At the GGA-PBEsol level, wurtzite GaN with In on 8.33% of the cation sites ((0001) film at +2% biaxial strain, one quasi-random Ga44In4N48 cell, uniform polarization reversal through the layered hexagonal structure) (remark: not checked against measurements) shows a switching barrier of 450.5 meV per formula unit, an energy of the reversed state relative to the start, with the dopants left in place of 0.0 meV per formula unit and a spontaneous polarization (half the charge switched along c) of 123.7 μC/cm². At the r²SCAN level, a chromium interstitial defect (Cr_i) in calcium fluoride (Fm-3m) shows a Bader charge of the Cr atom (defect charge +4) of 2.22 e, a Bader charge of the Cr atom (defect charge +3) of 1.99 e, a Bader charge of the Cr atom (defect charge +2) of 1.54 e, a Bader charge of the Cr atom (defect charge +1) of 0.98 e, a Bader charge of the Cr atom (defect charge -1) of -0.31 e and a Bader charge of the Cr atom (defect charge -3) of -1.45 e. At the r²SCAN level, an O atom (bonded to 5 Zn; 2.73 Å from the defect) at an O vacancy with one H 2.5 Å away (charge -1; as H on metal; the missing O was bonded to 1 In and 3 Zn; the metals nearest to the vacant site are Zn at 1.5 Å, Zn at 1.7 Å, In at 2.1 Å, Zn at 2.1 Å and Zn at 3.1 Å) in In-Zn-O in the amorphous phase (In:Zn at. ratio 1:3) (remark: such values missed their lab check; a learned potential made the glass; it may ionize in a larger cell; metals trap two of the electrons, and in HSE06 such forms are almost never as stable as charge +1) shows a quadrupole coupling C_Q of ¹⁷O of 1.72 MHz and a field-gradient asymmetry η of 0.20. At the r²SCAN+rVV10 level, the reaction Si-Si + H2S → Si-SH + H-Si of one molecule with one Si-Si bond in a-SiC:H with 42 at.% H (modeled as Si40C44H60) (one representative reaction site, Si(a)–Si(b) = 2.31 Å, attacked Si(a) bonded to 1 H, 2 C, 1 Si, leaving Si(b) bonded to 2 C, 2 Si, ∠Si(a)–Si(b)–X = 103°, 113°, 114°) (remark: barely checked against measurements; the glass is a bond-switching model; other bonds change too; probably about 0.2 eV too low, to judge by coupled cluster on molecules) shows a transition-state energy (relative to the free gas and the empty glass) of 2.48 eV and an activation barrier (from the molecule's lowest state beside the bond) of 2.19 eV. According to PBEsol on HSE06 geometries, substitutional zirconium (Zr_C) in carbon (Fd-3m) (charge -1, spin 1/2, about D2d symmetry, nucleus: Zr with 12 C at 1.93 to 2.60 Å, part of the defect and with the most spin) (remark: hardly checked against measurements for such a metal; much of the isotropic part may be the PAW potential's error; the isotropic part is numerically unsure by about 3 MHz; the orbital term is left out, and may be large; the isotropic part lacks core polarization) has an isotropic ⁹¹Zr hyperfine coupling a of 45.6 MHz. At the HISS level, an O-vacancy center plus extra H in the near-interface region of the Si4O5N2/Si(001) structure (1.5 Å deep in a-Si4O5N2, measured from interface 1) (remark: one site in one model; the passivant doesn't stay bonded at the defect; not checked against measurements) shows a binding energy (positive if bound) relative to a free H atom (Fermi level at the VBM of Si) of 2.70 eV, a binding energy (positive if bound) relative to a free H atom (Fermi level at mid-gap of Si) of 1.99 eV and a binding energy (positive if bound) relative to a free H atom (Fermi level at the CBM of Si) of 2.32 eV. At the PBE0-D3(BJ)/SMD//B3LYP-D4 level, W–O bond cleavage in WO2(OH)-OWO2OH (a cluster model of WO3) by F⁻ in aqueous solution (4 additional explicit waters, etchant concentration 1 mol/L, via initial coordination of the entering group to the metal) (remark: this method missed its lab check; the change with temperature is unreliable; the metal has fewer neighbors than in many solids, so may react far more easily than its film; the metal may hold too few waters; ωB97M-V's barriers on metals are below measured ones; forms with a further bridge, which can be much lower, were left out) shows a log10 of the Eyring rate per bond in s⁻¹ (80 °C, 1 mol/L of etchant) of 7.6. At the r²SCAN level, an O atom (bonded to 2 In and 1 Ga; 3.29 Å from the defect) at interstitial H (charge -1; as a hydroxyl; nearest metals In at 2.6 Å, Zn at 2.6 Å, In at 2.7 Å, Ga at 2.8 Å and Ga at 3.0 Å) in amorphous InGaZnO_x (In/Ga/Zn molar ratio 3/2/1) (remark: such values missed their lab check; a learned potential made the glass; it may ionize in a larger cell; metals trap two of the electrons, and in HSE06 such forms are almost never as stable as charge +1) shows a quadrupole coupling C_Q of ¹⁷O of 4.79 MHz and a field-gradient asymmetry η of 0.33. According to r²SCAN on HSE06 geometries, a tungsten substitutional on hafnium next to a gallium substitutional on hafnium (W_Hf–Ga_Hf) in ordered Hf0.5Zr0.5O2 (Pc) (polar orthorhombic phase, Hf and Zr in alternate (001) planes, charge 0, spin 1/2, about C1 symmetry, nucleus: W with 7 O at 1.89 to 2.28 Å, part of the defect and with the most spin) (remark: transition-metal guests' couplings missed their lab check; the orbital term is left out, and may be large; the isotropic part lacks core polarization; in a test radical the isotropic part was over 25% off the all-electron value) has an axial ¹⁸³W hyperfine coupling b (A∥ = a + 2b) of -30.9 MHz. At the HISS level, a hydrogen interstitial defect next to a titanium substitutional on hafnium (H_i–Ti_Hf) in monoclinic hafnia (net magnetization 0 μB (q = -1), 1 μB (q = -2), metastable geometry for q = -1) (remark: one charge is never the lowest (negative U); the pair isn't bound at some charges) shows a mass-weighted displacement ΔQ between the charge states (-1/-2) of 1.75 amu^½ Å and a largest displacement of an atom between the charge states (-1/-2) of 0.14 Å. According to harmonic transition-state theory on r²SCAN+rVV10//rev-vdW-DF2, the reaction Sc(N(CH3)2)3* → Sc(N(CH3)2)2* + N(CH3)2* on Al/Sc-terminated Al3Sc(111) precovered with 3.4 CH3CH(CH2)CH3 per nm² (slab area 2.03 × 10⁻¹⁴ cm² per cell) (remark: the same calculation in rev-vdW-DF2 missed its lab check on clean surfaces' barriers; the saddle has no imaginary mode on a rigid slab; may be too fast, as any rise to the separated fragments isn't counted) has a log10 of the forward rate constant in s⁻¹ (200 °C) of -4.1, a log10 of the forward rate constant in s⁻¹ (300 °C) of -1.8, a log10 of the forward rate constant in s⁻¹ (400 °C) of -0.3 and a log10 of the reaction probability per collision from the gas (300 °C, if the layer doesn't block it) of -12.2. According to DD-PBE0 on HSE06 geometries, a strontium substitutional on lanthanum next to a silicon substitutional on lanthanum (Sr_La–Si_La) in hexagonal lanthana (charge +1, spin 1/2, about C1 symmetry, nucleus: Si with 4 O at 1.65 to 1.67 Å, part of the defect, 3.4 Å from the atom with the most spin) (remark: a lower, rearranged state exists) has a net spin on the atom (in its Voronoi cell) of 0.000 electrons. At the HSE level, a missing Si atom near the Al2O3/4H-SiC(0001) interface (Si face ((0001)) of 4H-SiC in contact with Al2O3, interface 1, 0.8 Å in on the 4H-SiC side, 3 C + 1 O neighbours bonded) (remark: one site in one model; this method missed its lab check) shows an isotropic C-13 hyperfine coupling of the atom with the most spin (charge state -2) of 59.1 MHz. According to r²SCAN on HSE06 geometries, C on B's site next to Si on B's site in BN (F-43m) (charge +1, spin 1/2, about Cs symmetry, nucleus: B with 4 N at 1.54 to 1.60 Å, 2.59 Å from the atom with the most spin, mean of 2 alike) (remark: this charge is never the stable one) has a quadrupole coupling eQVzz/h of ¹¹B of -0.59 MHz and a net spin on the atom (in its Voronoi cell) of 0.010 electrons. According to RPBE//r²SCAN+rVV10, the reaction Ga(C2H5)3(g) → Ga(C2H5)2* + C2H5* (dissociative adsorption; Ga(C2H5)2 goes to the As atom and C2H5 to the Ga atom) at two top atoms that face each other across a trough (bare Ga and bare As) on clean GaAs(110) (1.35 nm² cell) (remark: r2SCAN+rVV10 missed its lab check on barriers) has an activation barrier (from the adsorbed state) of 0.06 eV, a transition-state energy (relative to the separated reactants) of 0.41 eV, a reverse barrier of 0.22 eV and an overall barrier (largest rise from any state to a later one) of 0.41 eV. According to harmonic transition-state theory on rev-vdW-DF2, Rh(CH2CHCH2)2* + H* -> Rh(CH2CHCH2)* + CH3CHCH2* on Rh (100) (remark: this method missed its lab check on barriers; the saddle is only one stage's, and another may be higher; DFT didn't follow the whole path) has a log10 of the forward rate constant in s⁻¹ (200 °C, per site at unit coverages) of 3.3, a log10 of the forward rate constant in s⁻¹ (300 °C, per site at unit coverages) of 5.0, a log10 of the forward rate constant in s⁻¹ (400 °C, per site at unit coverages) of 6.2 and a log10 of the backward rate constant in s⁻¹ (300 °C, per site at unit coverages) of 8.6. According to r²SCAN + T-matrix, a nickel substitutional on boron (Ni_B) in zinc-blende boron arsenide (charge state -1, 2 unpaired electrons) (remark: not checked against measurements; leaves out scattering by the defect's spin or reorientation) has a lowest resonant phonon-scattering frequency (sharp or broad, from the scattering phase shifts) of 1.8 THz. At the G0W0@ωB97X-D3(BJ)//ωB97X-D3(BJ) level, gaseous Mg(NH2)(NEtMe) (name: amido(ethylmethylamido)magnesium) (remark: not checked against measurements) shows a binding energy of occupied level 8 (counted from the highest, with levels of like energy grouped) of 14.8 eV, a binding energy of occupied level 9 (counted from the highest, with levels of like energy grouped) of 15.1 eV, a binding energy of occupied level 10 (counted from the highest, with levels of like energy grouped) of 15.5 eV, a binding energy of occupied level 11 (counted from the highest, with levels of like energy grouped) of 15.8 eV, a binding energy of occupied level 12 (counted from the highest, with levels of like energy grouped) of 19.1 eV and a binding energy of occupied level 13 (counted from the highest, with levels of like energy grouped) of 21.2 eV. According to r²SCAN+rVV10 with HSE06 band edges, a platinum interstitial defect (Pt_i) in zinc-blende ZnTe (at the chemical-potential limit giving the lowest formation energy, Δμ(Pt) = -0.55 eV (elemental reference)) (remark: a lower state may be missing; not checked against measurements) has a formation energy with Fermi level at valence band top (charge +1) of 1.72 eV, a formation energy with Fermi level at valence band top (charge 0) of 2.04 eV, a formation energy with Fermi level at valence band top (charge -1) of 4.27 eV, a formation energy with Fermi level at valence band top (charge -2) of 6.57 eV and a formation energy with Fermi level in mid gap of 2.04 eV. According to r²SCAN+rVV10, a loss peak (mostly the umbrella of CH3 bonded to Mo and Si) in the infrared difference spectrum (after less before, reacting groups only, field normal to the surface, 20 cm-1 line width) of the step Cl* + SiMe3* → SiMe3Cl (earlier: SiMe3Cl dissociates at its bond to Cl) on uncovered (110) face of molybdenum (computational cell 1.1 nm² in area) (remark: not checked against measurements; the product may have lower forms) has an infrared intensity lost (per cell, as that of one line of the same height) of 1.9 km/mol. At the B3LYP-D4/C-PCM level, TS2 for the aqueous HF cleavage of the Nb-N bond in the NbO(OH)2-NHNbO(OH)2 cluster modelling an oxidized Nb nitride surface (3 further explicit waters, etchant at 1 mol/L, a path on which the metal first binds the new group; at this point: H transfer) shows a Nb-N distance (bond to the leaving group) of 2.316 Å and a magnitude of the imaginary frequency of 140 cm-1. At the HISS level, an O vacancy with added F near the interface of amorphous HfO2 on amorphous SiO2 (5.5 Å into the amorphous SiO2 from interface 1) (remark: one site in one model; not checked against measurements) shows a passivation reaction energy (negative if exothermic) exchanging atoms with F2 molecules (Fermi level at mid-gap of amorphous HfO2) of -4.00 eV and a passivation reaction energy (negative if exothermic) from HF, releasing 1/2 H2 (Fermi level at mid-gap of amorphous HfO2) of -0.96 eV. According to r²SCAN+rVV10, the etch reaction SrF2(s) + 2 C2H6(g) → Sr(C2H5)2(g) + 2 HF(g) of bulk solid phase of SrF2 (Fm-3m) has an overall reaction energy per atom removed of 10.43 eV. At the RPBE//r²SCAN+rVV10 level, the ligand transfer F* + AlCl3 → Cl* + AlFCl2, which hands Cl to a top Si atom (originally bonded to 3 O and 1 F) on non-crystalline SiO2 with 4.1 F atoms per square nanometre (periodic surface cell, 1.45 nm² in area) (remark: r2SCAN+rVV10 missed its lab check on barriers; a higher saddle may lie on the way; one patch of a glass that a learned potential made; the surface is metastable, as it has a lower form) shows an activation barrier (from the adsorbed state) of 0.78 eV, a transition-state energy (relative to the separated reactants) of 0.81 eV, a reverse barrier (from the adsorbed products) of 0.55 eV and an overall barrier (largest rise from any state to a later one, desorption included) of 0.81 eV.